Compound, Symmetry, System, Functional, Calculated band gap [eV]
PdHfSi4, #38, at 4 GPa, WC, 0.0